Within r2SCAN, a (001)-oriented surface of barium iron platinum oxide (Ba3Fe2PtO9) (space group C2/m) (top layer Fe2PtO6, then Ba3O3 and, on the other side, top layer Ba3O3, then Fe2PtO6) is found to have a mean E_surf of 1.03 J/m^2 and a directionally averaged mean tensile surface stress f of 1.5 N/m.

Within r2SCAN, a (112)-oriented surface of AgCuCdSiS4 (space group I-4) (top layer S, then 2 S and, on the other side, top layer S, then AgCuCdSi) is found to have a mean E_surf of 0.54 J/m^2 and a directionally averaged mean tensile surface stress f of 0.2 N/m.

The (100) surface of Ba2CoMoO6 (space group Fm-3m) (ending in O over 2 Ba and, on the other side, ending in CoMoO4 over O) was studied in r2SCAN+U, where its mean E_surf equals 1.14 J/m^2, its occupied surface-state energy relative to the VBM equals 0.69 eV and its directionally averaged mean tensile surface stress f equals 2.0 N/m.

Within r2SCAN, a (111)-oriented surface of Heusler Ru2MnGe (top layer Ge, then Ru and, on the other side, top layer Ru, then Mn) is found to have a mean E_surf of 2.65 J/m^2 and a directionally averaged mean tensile surface stress f of 1.3 N/m.